When a neutral vacancy on the Ga sublattice (V<sub>Ga</sub>) in Na<sub>2</sub>Ga<sub>2</sub>GeS<sub>6</sub> [Fdd2] (44-site supercell) is calculated with DFT (r2SCAN) (remark: doubtful), the calculated largest gap near E<sub>F</sub> is 1.572 eV. When undoped Na2Ga2GeS6 (orthorhombic, Fdd2) is measured, the band gap is 3.1 eV.
We ran SG4 on substitutional Co on the Pd site (Co<sub>Pd</sub>) in ThPdPb [F-43m] (sublattice concentration 1/8) and found that its calculated largest gap near E<sub>F</sub> is 0.278 eV and its calculated occupied-unoccupied gap is 0.000 eV.
When Ce<sub>4</sub>Rh<sub>12</sub>Si [Im-3m] is calculated with hybrid DFT (HSE06), the mean density of states in a window of roughly ±0.4 eV centred on E<sub>F</sub> is 0.666 states/eV per atom.
We ran DFT (r2SCAN) on substitutional F on the O site (F<sub>O</sub>) (6-fold site) in tetragonal SrTiO<sub>3</sub> [I4/mcm] (4.17% F doping) and found that its unit-cell parameter a is 5.529 Å, its lattice parameter c is 7.886 Å, its ⟨d<sub>NN</sub>⟩ (dopant site, 2-fold coordination) is 2.114 Å and its change in average atomic volume is 0.668 %.
We ran HISS on a (001)-oriented surface of IrAsTe [P2<sub>1</sub>3] (9.2 Å thick layer) and found that its electron affinity is 4.5 eV.
When a (110)-oriented surface of Pd<sub>8</sub>Cu [I4/mmm] (11.5 Å thick layer) is calculated with DFT (PBEsol), the calculated band gap is 0.0 eV.
We ran DFT (PBEsol) on HfZr3C2N2 [C2/m] and found that its volume per atom is 12 Å3/atom.
When a neutral vacancy on the Nb sublattice (V<sub>Nb</sub>) (site 3 of 3) in Nb<sub>10</sub>Si<sub>6</sub>C [P-31m] (34-atom supercell, referenced to the pure elements) is calculated with rMS-RPBEl (remark: doubtful: it includes the strain energy of another functional's geometry), the formation energy E<sub>f</sub> is 3.9 eV.